- Cu6MgGe [Amm2]: MS-B86bl near-Fermi-level density of states (DOS, window half-width ≈ 0.4 eV) 0.285 states/eV per atom
- Si4 Ta1 Ti2 Zr1 [Pmmm, No. 47]: PET-OMat-S (machine-learned potential) lowest optical phonon frequency at Γ (imaginary shown as negative) -77.41 cm⁻¹
- C6H5BrN2 [P-1, No. 2], at 4 GPa: HSE06+D3 (remark: doubtful) electron effective mass 1.68 m0
- Al4 Co3 Fe1 [P4/mmm, No. 123]: r2SCAN (remark: doubtful: it includes the strain energy of another functional's geometry) formation energy -0.44 eV atom⁻¹